Calculated properties

1. Cl/Si(100)-(2×1) (two Cl per dimer, one on each atom), one impact of a neutral 50 eV Ar atom, incident at 55° from the normal, on a line that passes 1.76 Å from Cl 1.9 Å above the top and 0.50 Å from Cl 1.9 Å above the top, slab at 0 K: r²SCAN+rVV10 on r²SCAN geometries (remark: not checked against measurements; one trajectory, not a mean) energy of the relaxed post-impact slab and all outgoing species at rest, relative to the initial slab plus the isolated projectile 4.93 eV
2. Ti(OMe)4 adsorbed on bare anatase TiO2(101), molecularly adsorbed at 0.86 per nm²: rev-vdW-DF2//r²SCAN+rVV10 (remark: not checked against measurements; counts from the monomer, though the vapour can be largely dimers) adsorption energy (negative if bound) -2.23 eV
3. WSi2 (I4/mmm), Sn on Si's site: PBEsol on r²SCAN geometries (remark: not checked against measurements; may not be converged with the cell's size) heat of solution of tin (references: bulk Sn and bulk Si) 2.33 eV
4. O vacancy near the interface of Hf0.5Zr0.5O2/SiO2 on Si(001), 2.6 Å into the amorphous SiO2 from interface 3, the second interface of SiO2 with Hf0.5Zr0.5O2, at a site bonded to 1 Hf + 1 Si: r²SCAN (remark: one site in one model; the same calculation in HSE06 missed its lab check) disproportionation energy U_eff for 2 D^q → D^(q+1) + D^(q−1), q = +1 0.17 eV
5. fcc Rh Σ5 (110)/(7-10)[001] ATGB: r²SCAN (remark: not checked against measurements) work of separation of the interface 3.96 J m⁻²
6. non-crystalline HfO2 with 6.7 surface OH groups per square nanometer, reaction [I]* + HfCl4 → Cl* + [I]HfCl3* at a full inhibitor layer of iodoethane (bound by EtI → C2H5* + I*; 1.7 per nm²), less one molecule per cell,, lateral cell area: 1.19 nm²: HSE06-D3(BJ)//r²SCAN+rVV10 (remark: not checked against measurements; one patch of a glass that a learned potential made) ETS relative to the separated reactants -0.48 eV, ΔE‡ (from the adsorbed state) 2.24 eV, reaction energy including product desorption, relative to the separated reactants 0.25 eV
7. cubic CdTe, platinum substitutional on cadmium (PtCd), each chemical potential set to the energy per atom of the pure element: HSE (remark: a hybrid suits this metal reservoir poorly; not checked against measurements) formation energy for EF in the middle of the band gap 2.03 eV, q minimizing the formation energy E_f(q) at EF = Eg/2 above the VBM 0.00 e, formation energy at the VBM for charge state +1 1.90 eV, formation energy at the VBM for charge state 0 2.03 eV, formation energy at the VBM for charge state -1 3.02 eV
8. bare ruthenium(0001), tetrakis(dimethylamido)hafnium adsorbed on a full inhibitor layer of methanesulfonic acid (bound by MeSO3H → CH3SO3* + ½ H2; 5.7 per nm²), less one molecule per cell,, lateral cell area: 1.57 nm²: optB88-vdW//r²SCAN+rVV10 (remark: not checked against measurements; the inhibitors move aside, over an unknown barrier) molecular ΔE_ads (negative for binding) -1.56 eV